{"formula": "N2H4* → NH2NH* + H* step on the (0001) facet of Ru precovered with 1.3 DMBD per nm²", "case": "1.59 nm² cell, dmbd: 2,3-dimethylbutadiene", "xc": "rev-vdW-DF2", "remark": "this method missed its lab check on clean surfaces' barriers; the clean surface's cell may differ in width", "energy of the transition state less that on the clean surface, both relative to the gas [eV]": 0.26}
{"formula": "the reaction Si3H8* → SiH3SiH2* + SiH3* on Si-terminated MnP-type RhSi(011) (axes b < a < c) precovered with 4.4 PF3 per nm²", "case": "1.58 nm² cell", "xc": "RPBE//rev-vdW-DF2", "remark": "only an estimate, as no saddle converged; it binds differently on the clean surface; the clean surface's value is doubtful", "energy of the transition state less that on the clean surface, both relative to the gas [eV]": 0.69}
{"formula": "Br loss from SiBr4* to give SiBr3* and Br* on the Si-terminated (110) facet of Mo3Si already carrying 11.8 Si adatoms per nm²", "case": "simulation cell of 1.35 nm² in the surface plane", "xc": "optB88-vdW//rev-vdW-DF2", "remark": "the same calculation in rev-vdW-DF2 missed its lab check on clean surfaces' barriers; the saddle is mainly another motion than the bond's breaking; it binds differently on the clean surface; the clean surface's value is doubtful", "energy of the transition state less that on the clean surface, both relative to the gas [eV]": 0.35}
{"formula": "elementary step MoCl5* + B* ⟶ MoCl4* + BCl* on B-precovered Mo(321) at 16.2 B per nm²", "case": "simulation cell of 1.11 nm² in the surface plane", "xc": "RPBE//rev-vdW-DF2", "remark": "the search may have missed a lower arrangement of the layer; the clean surface was searched harder than the layer", "energy of the transition state less that on the clean surface, both relative to the gas [eV]": 2.52}